Q: What does PET-OMAD-S (machine-learned potential) give for TaWMoAs3 [P-6m2]?
A: The volume is 16.2 Å³ per atom.

Q: What does DFT (PBEsol) give for Ga2AlNAs2 [P3m1]?
A: The volume is 18.3 Å³ per atom.

Q: What does PET-OMat-S (machine-learned potential) give for orthorhombic NaBiSe₂ [Imma, orthorhombic]?
A: The volume is 27.0 Å³ per atom.

Q: What does MACE-MPA-0 (machine-learned potential) give for monoclinic MgZn₅S₆ [Cm, monoclinic] (under 6 GPa pressure)?
A: The volume is 19.2 Å³ per atom.